Simulation summary

Task: estimate the PBEsol on rescaled r2SCAN geometries result for cleavage through a sheet of Re on Ir sites in the (111) plane of Ir in Fm-3m (3.91 Re per nm² or 1 per 4 primitive cells of the plane, neutral cell, cut between atomic planes 2.22 Å apart) (remark: not checked against measurements).
Answer: change in the rigid work of separation per Re atom (from the pure crystal's) 0.51 eV, peak traction (in rigid separation, estimated at r2SCAN's peak opening) 46.6 GPa and relative change in the peak traction (from the pure crystal's, estimated at r2SCAN's peak opening) 4.2 %